Simulation summary

HSE06 on r2SCAN+rVV10 geometries run on Zn-doped polar orthorhombic ZrO2 (Pca2₁) with Zn on 3.12% of cation sites and charge-compensating vacancies on 1.56% of O sites, (001) film at -2% biaxial strain, one quasi-random Zr31ZnO63 cell, lowest unconstrained path found for polarization reversal in 32 formula units finished: computed Eg (at the transition state) = 5.11 eV